First-principles data

At the MACE-MPA-0+D3(BJ) (machine-learned potential) level, LaYAl2O6 (P4/mmm) shows a cell volume per atom of 10.5 Å³/atom.
At the DFT-PBEsol level, ZrCoAs (F-43m) shows a cell volume per atom of 16.0 Å³/atom.
At the DFT-PBEsol level, PbCdTe2 (P3m1, No. 156) shows a cell volume per atom of 39.5 Å³/atom.
According to DFT-PBE, LaTiNO2 (Pmma, No. 51) has a cell volume per atom of 12.5 Å³/atom.